DFT results

Formula	Case	Method	Remark	Bond dissociation energy at 0 K [eV]
gas-phase dissociation NiCl2(NCMe) → NiCl(NCMe) + Cl	NCMe: acetonitrile	PBE0-D3(BJ)//ωB97X-D3(BJ)	not checked against measurements	3.00
splitting of a free BCl₂I molecule into neutral BClI and Cl fragments	-	PBE0-D3(BJ)//ωB97X-D3(BJ)	not checked against measurements	4.95
splitting of a free CHF₂OCH₃ molecule into neutral CHF₂OCH₂ and H fragments	parent molecule: difluoromethyl methyl ether	CCSD(T)//ωB97X-D3(BJ)	not checked against measurements	4.25
the gas-phase dissociation Me2SO2 → CH3SO2 + CH3	parent molecule: dimethyl sulfone	CCSD(T)//ωB97X-D3(BJ)	not checked against measurements	3.03
gas-phase dissociation ZnHMe → ZnMe + H	-	ωB97M-V//ωB97X-D3(BJ)	not checked against measurements	3.41
the gas-phase dissociation ZnEt(NH2) → ZnEt + NH2	-	ωB97M-V//ωB97X-D3(BJ)	not checked against measurements	3.59
the gas-phase dissociation CHFBr2 → CFBr2 + H	-	r2SCAN-D4//ωB97X-D3(BJ)	not checked against measurements	3.86
bond scission in a free Mo(C₆H₆)(CO) molecule to form Mo(C₆H₆) and CO	-	B2GP-PLYP-D3(BJ)//ωB97X-D3(BJ)	not checked against measurements	2.15
splitting of a free PtOCl molecule into neutral PtO and Cl fragments	-	B2GP-PLYP-D3(BJ)//ωB97X-D3(BJ)	not checked against measurements; a ground state's spin is unsure	3.05
gas-phase dissociation Pd(allyl)H → Pd(allyl) + H	-	ωB97M-V//ωB97X-D3(BJ)	not checked against measurements	2.67
gas-phase dissociation GaMe2(NiPr2) → GaMe(NiPr2) + CH3	-	B2GP-PLYP-D3(BJ)//ωB97X-D3(BJ)	not checked against measurements	3.22
the gas-phase dissociation AlH(NEtMe2) → AlH + NEtMe2	-	PBE0-D3(BJ)//ωB97X-D3(BJ)	not checked against measurements	0.78